First-principles data

Ti6Ga2O (Fm-3m) by DFT (r2SCAN) → polycrystalline longitudinal sound velocity 6.399 km s⁻¹, transverse sound velocity v_t of the polycrystalline aggregate 3.305 km s⁻¹, θ_D from the mean sound velocity 449.0 K